Calculated properties

Within DFT-HSE06, the (110) surface of Sc3ZnN in Cmcm (6.3 Å film) (remark: doubtful: it includes the strain energy of another functional's geometry) is found to have a γ_surf of 1.46 J m-2.

The (111) surface of Ca6Mg2N in Fm-3m, No. 225 (film 5.9 angstroms in thickness) was studied in PET-OMat-S (machine-learned potential), where its γ_surf equals 0.40 J m-2.

The (110) surface of Mg3Y2Sc in P4/mmm (7.8 Å film) was studied in DFT-r2SCAN, where its γ_surf equals 1.07 J m-2.

The (100) surface of gamma-SrRh2As2 (film 6.0 angstroms in thickness) was studied in SevenNet-0 (machine-learned potential), where its γ_surf equals 0.92 J m-2.